DFT results

compound & symmetry & system & functional & remark & result \\
\hline
MoP & P$\bar{6}$m2, #187 & freestanding 1.13 nm thick membrane with (11$\bar{2}$0) surface orientation, made, thickness: 7 atomic layers, top-side adsorbate: ordered N at 5.6 atoms/nm², temperature: 300 K, transport direction: [1$\bar{1}$00] & RPBE on rescaled r2SCAN geometries & not checked against measurements; functionals differ widely on its moments & ballistic electrical conductance per unit width with a rigid -0.2 eV shift of the Fermi level 4.01 G₀/nm; ballistic electrical conductance per unit width with a rigid -0.1 eV shift of the Fermi level 4.19 G₀/nm; ballistic electrical conductance per unit width with a rigid +0.1 eV shift of the Fermi level 4.52 G₀/nm; ballistic electrical conductance per unit width with a rigid +0.2 eV shift of the Fermi level 3.82 G₀/nm \\
reaction chd* → cyclo[CH2CHCHCHCHCH]* + H* on Ru(0001) precovered with 11.8 H per nm² & - & 1.02 nm² cell, chd: 1,3-cyclohexadiene & harmonic transition-state theory on r2SCAN+rVV10//rev-vdW-DF2 & the same calculation in rev-vdW-DF2 missed its lab check on clean surfaces' barriers; may be too fast, as any rise to the separated fragments isn't counted & log10 of the forward rate constant in s⁻¹ at 200 °C 11.7; log10 of the forward rate constant in s⁻¹ at 300 °C 11.9; log10 of the forward rate constant in s⁻¹ at 400 °C 12.1 \\
anatase TiO2 & I41/amd & Al on Ti's site next to interstitial H, charge +1, spin 1/2, about Cs symmetry, nucleus: O with 1 Al at 1.92 Å and 2 Ti at 1.92 to 1.97 Å, 2.63 Å from the atom with the most spin, mean of 2 alike & DD-PBE0 on HSE06 geometries & a lower, rearranged state exists & isotropic ¹⁷O hyperfine constant A$_{iso}$ -9.78 MHz; anisotropic part b of the ¹⁷O hyperfine interaction (A∥ = a$_{iso}$ + 2b) -7.63 MHz; ¹⁷O quadrupolar coupling constant C$_Q$ -1.58 MHz; local spin population from Voronoi analysis 0.044 electrons \\
exchange reaction SiHCl(CH$_3$)$_2$(g) + SiH$_4$(g) → SiH$_2$ClCH$_3$(g) + SiH$_3$CH$_3$(g) & - & - & ωB97X-D3(BJ) & - & r_Si–H (new bond in product 1) 1.48 Å; Mayer bond order between the newly bonded Si and H atoms in the first product 0.95; Hirshfeld partial charge on the Si atom of the first product 0.35 e; r(Si–C) for the bond formed in the second product 1.87 Å; Mayer bond index for the Si-C bond formed in the second product 1.10; Hirshfeld charge on Si in the second product 0.31 e \\
dication [Cd(C$_2$H$_3$N$_3$)$_2$(H$_2$O)$_4$]²⁺ in water & - & octahedral, singlet, ligand bound by 2 ring N, protonated at ring N ×2; ligand, in any protonation state: 1,2,4-triazole & ωB97M-V/SMD//B3LYP-D4 with no outer waters & - & Cd IAO atomic charge 1.57 e; mean intrinsic atomic orbital charge per 1,2,4-triazole ligand 0.13 e; IAO group charge averaged over the water ligands 0.04 e; q$_{IAO}$(most positive H) 0.430 e \\
alpha-Al$_2$O$_3$ & R$\bar{3}$c, #167 & V$_{O}$-Zn$_{Al}$ pair, charge 0, spin 1/2, about C1 symmetry, nucleus: Al with 5 O at 1.80 to 1.96 Å, 3.33 Å from the atom with the most spin & PBEsol on HSE06 geometries & - & quadrupole coupling constant C$_Q$(²⁷Al) 4.84 MHz; local spin population from Voronoi analysis 0.099 electrons \\
reaction ZrCp2Cl2(g) + 2 SiH3N(CH3)2(g) → ZrSi2(s) + 6 C2H4(g) + 2 HCN(g) + 2 HCl(g) & - & - & RPBE//rev-vdW-DF2 & this method missed its lab check, putting depositions too far uphill & reaction energy (electronic) 6.52 eV; Gibbs reaction energy at 200 °C, all gases at 1 bar each 1.08 eV; Gibbs reaction energy at 300 °C, all gases at 1 bar each 0.01 eV; Gibbs reaction energy at 400 °C, all gases at 1 bar each -1.04 eV \\
Si nitride Si-N bond cleavage by H$_2$F$_3$⁻ (Si(NHSiH$_3$)$_2$(NH$_2$)-NH$_2$ cluster, aqueous phase) & - & 3 additional explicit H₂O, etchant at 1 mol L⁻¹, associative reaction path & B3LYP-D4/C-PCM & this method missed its lab check; another path, with a much lower barrier, may be taken instead; a deeper minimum may come first, from which it would be higher; ωB97M-V's Si-N barriers are far below those from measured etch rates & G(top) − G(bottom) at 25 °C for the two points that set the ωB97M-V barrier 20.9 kJ mol⁻¹ \\
adsorbate-free Al (111) facet & - & O atom (bonded to C and Si, and to Al of the surface) of intact adsorbed Si(OEt)4, coverage 0.91 × 10¹⁴ cm⁻² & RPBE ΔSCF on r2SCAN+rVV10 geometries & not checked against measurements & core-level O 1s binding-energy shift (relative to O bonded to C and Si in gaseous Si(OEt)4, after adding the adsorbate-free surface's work function) 0.00 eV \\
amorphous GeO$_2$ network & - & one He atom, site of lowest insertion energy in one supercell, nearest atom of the unperturbed glass 3.26 Å from its center, tightest contact He–O 3.26 Å & rev-vdW-DF2 on r2SCAN+rVV10 geometries & not checked against measurements; a learned potential made the glass & incorporation energy relative to the isolated gas species (negative if bound) -0.06 eV \\
Hacac adsorbed on Al/Ru-terminated RuAl(110) & - & Hacac: acetylacetone (enol) & optB88-vdW//rev-vdW-DF2 & the same calculation in rev-vdW-DF2 missed its lab check on binding energies & ΔG of adsorption at 200 °C and a pressure of 10 Pa, harmonic adsorbate model -0.24 eV; ΔG of adsorption at 300 °C and a pressure of 10 Pa, harmonic adsorbate model 0.07 eV; ΔG of adsorption at 400 °C and a pressure of 10 Pa, harmonic adsorbate model 0.38 eV \\
monoclinic HfO$_2$(010) sandwiched between TiN(001) electrodes with an excess of 7.5 O atoms/nm² & - & N atom (bonded to 5 Ti at 2.01 to 2.20 Å; 2.9 Å from the defect's centre; 2.5 Å into the electrode from the electrode's outer plane) at interstitial O (2.4 Å into the electrode from the electrode's outer plane) in a stack & PBEsol ΔSCF on r2SCAN geometries & atoms' shifts narrowly missed their lab check; one small model of the interface; includes a wider rearrangement of the stack & N 1s core-level shift relative to the same atom in the defect-free structure -0.16 eV; initial-state term of ΔE$_B$(N 1s) relative to the same atom in the defect-free model -0.12 eV; final-state component of the N 1s CLS vs. the same atom in the defect-free cell -0.04 eV \\